Computed values

- tetragonal Au<sub>5</sub>AgSi [No. 123]: DFT-r2SCAN atomic volume 17.6 A^3/atom
- U2O2Te [I4/mmm]: DFT-r2SCAN atomic volume 20.5 A^3/atom
- orthorhombic RhNbTe<sub>5</sub> [No. 63]: r2SCAN+rVV10 atomic volume 27.1 A^3/atom
- tetragonal Hf<sub>2</sub>Ba<sub>3</sub>O<sub>7</sub> [No. 139], non-spin-polarized: DFT-r2SCAN atomic volume 15.8 A^3/atom